We ran PBE0@PBE on Zn3SSe2 [I-4m2, No. 119] (-2% uniaxial strain parallel to [001]) and found that its calculated band gap is 3.3 eV. When CdNiCl4 [C2/m, No. 12] (+1.2% uniaxial strain parallel to [010]) is calculated with PBE0, the net magnetic moment is 0.3 μB per atom. We ran PBE on Zn4SnSiO8 [F-43m, No. 216] and found that its calculated band gap is 1.2 eV. We ran r2SCAN+SOC on Zn6SeS2Te3 [P31m, No. 157] and found that its formation energy is -0.7 eV per atom. We ran PBE on a 2D form of HfZrTiSe6 (-2.4% in-plane biaxial strain) and found that its work function is 5.3 eV. We ran SevenNet-0 (machine-learned potential) on Fe4B3 [C2/c, No. 15] (remark: without LO-TO splitting) and found that its highest zone-center phonon frequency is 752 cm⁻¹. When TaNbC2 [P-6, No. 174] is calculated with PBE, the density of states within about 0.4 eV of the Fermi level is 0.519 states/eV per atom. When t-hafnium oxide (-2.4% biaxial strain parallel to (100)) is calculated with GLLB-SC, the mean electron effective mass is 0.92 electron masses. We ran SevenNet-l3i5 (machine-learned potential) on RuIrGeSi [P4mm, No. 99] (-0.5% biaxial strain parallel to (001)) and found that its lowest optical phonon at the zone centre (negative if imaginary) is -41.99 cm⁻¹. When Co2PtNi2 [R3m] is calculated with PET-OMat-S (machine-learned potential), the volume is 12 Å³ per atom. We ran MACE-MPA-0 (machine-learned potential) on Li6CoPb2 [P-62m] and found that its formation energy is 0.0 eV per atom. When HfPtS2Se2 [P2/m, No. 10] is calculated with r2SCAN+D3(BJ)-ATM, the calculated band gap is 0.8 eV. When Ba2TiRuO6 [P4/mmm] (-1.5% biaxial strain in the (001) plane, other dimensions held) is calculated with WC, the density of states within about 0.2 eV of the Fermi level is 0.367 states/eV per atom. We ran PBEsol on zirconia (ZrO2) [P42/nmc, No. 137] and found that its calculated smallest direct gap is 4.116 eV. As measured, ZrO2 (tetragonal, P42/nmc) has a smallest direct gap of 5.87 eV (film, nanostructure, 5 nm layers in Al2O3 nanolaminate, Al2O3 absorption subtracted, optical transmission and reflection). When TaFe2Al [Fm-3m, No. 225] (same cell size and shape as CrFe2Al) is calculated with WC, the largest spin moment on one atom is 0.000 μB. We ran PBE on Ta2WC3 [I4/mmm, No. 139] and found that its volume is 11 Å³ per atom.